We ran rev-vdW-DF2 on Si2Cl6* dissociation to 2 SiCl3* on the Si-terminated (112) surface of tetragonal MoSi2 with 4.8 Br adatoms per nm² (1.24 nm² cell) (remark: the surface itself rearranges; the layer rearranges into a higher form than its reference, and a lower one may exist; the barrier may be too low, as DFT didn't follow the whole path; DFT didn't follow the whole path) and found that its silicon–silicon distance in the transition structure (bond being broken) is 3.16 Å, its ν‡ (magnitude of the imaginary frequency, fixed slab) is 69 cm-1, its net adsorbate charge at the transition state from Bader analysis is -0.96 e and its zero-point vibrational energy correction to the forward reaction barrier is -0.05 eV.